First-principles data

With r²SCAN+rVV10, we obtain for the reaction O-H* + WCl5 → O-WCl4* + HCl on TiN(111) with a full monolayer of O at the next-layer N lattice sites and 1/3 ML H bonded to O (0.93 nm² cell) (remark: other bonds change too) a d_W-O (new bond, product state) of 1.94 angstrom.